When Ti8Ni2CuAg (space group I4/mmm, no. 139) is calculated with DFT (PBEsol), the longitudinal wave speed cL in a polycrystal is 5.954 km s⁻¹, the shear sound speed (polycrystalline) is 3.075 km s⁻¹ and the elastic-constant Debye temperature TD is 416.0 K.
When Hf2TaRh3Zn6 (space group Cmm2, no. 35) is calculated with DFT (PBEsol), the longitudinal wave speed cL in a polycrystal is 4.403 km s⁻¹, the shear sound speed (polycrystalline) is 2.254 km s⁻¹ and the elastic-constant Debye temperature TD is 303.9 K.
When Al2Ga2PAs2Sb (space group P1, no. 1) is calculated with GFN1-xTB (tight binding), the longitudinal wave speed cL in a polycrystal is 4.823 km s⁻¹, the shear sound speed (polycrystalline) is 2.546 km s⁻¹ and the elastic-constant Debye temperature TD is 296.0 K.
We ran DFT (PBEsol) on Sc3RuGa2AlZn2 (space group Amm2, no. 38) and found that its longitudinal wave speed cL in a polycrystal is 5.196 km s⁻¹, its shear sound speed (polycrystalline) is 2.687 km s⁻¹ and its elastic-constant Debye temperature TD is 348.1 K.
We ran PET-OMAD-S (machine-learned potential) on In2AlGa2P4As (space group Cm, no. 8) and found that its longitudinal wave speed cL in a polycrystal is 5.162 km s⁻¹, its shear sound speed (polycrystalline) is 2.830 km s⁻¹ and its elastic-constant Debye temperature TD is 332.1 K.
When MnCoPtGa (space group F-43m) is calculated with PET-OMat-S (machine-learned potential), the longitudinal wave speed cL in a polycrystal is 4.564 km s⁻¹, the shear sound speed (polycrystalline) is 2.224 km s⁻¹ and the elastic-constant Debye temperature TD is 312.1 K.
When Ga4SeSTe4 (space group Cm, no. 8) is calculated with DFT (PBEsol), the longitudinal wave speed cL in a polycrystal is 3.100 km s⁻¹, the shear sound speed (polycrystalline) is 1.835 km s⁻¹ and the elastic-constant Debye temperature TD is 198.2 K.
When Nb2VNi (space group Ama2) is calculated with DFT (PBEsol), the longitudinal wave speed cL in a polycrystal is 6.154 km s⁻¹, the shear sound speed (polycrystalline) is 3.213 km s⁻¹ and the elastic-constant Debye temperature TD is 436.5 K.
When In2Al2PSb2As (space group Cmm2, no. 35) is calculated with DFT (PBEsol), the longitudinal wave speed cL in a polycrystal is 4.481 km s⁻¹, the shear sound speed (polycrystalline) is 2.449 km s⁻¹ and the elastic-constant Debye temperature TD is 268.7 K.
We ran DFT (r2SCAN) on half-Heusler NbCoGe and found that its longitudinal wave speed cL in a polycrystal is 6.457 km s⁻¹, its shear sound speed (polycrystalline) is 3.642 km s⁻¹ and its elastic-constant Debye temperature TD is 487.3 K.
We ran DFT (r2SCAN) on NaCuAgPS4 (space group I-4, no. 82) and found that its longitudinal wave speed cL in a polycrystal is 4.560 km s⁻¹, its shear sound speed (polycrystalline) is 2.106 km s⁻¹ and its elastic-constant Debye temperature TD is 257.8 K.
When Sc4Ni4GaSi3 (space group P2/m, no. 10) is calculated with DFT (PBEsol), the longitudinal wave speed cL in a polycrystal is 6.723 km s⁻¹, the shear sound speed (polycrystalline) is 3.812 km s⁻¹ and the elastic-constant Debye temperature TD is 523.4 K.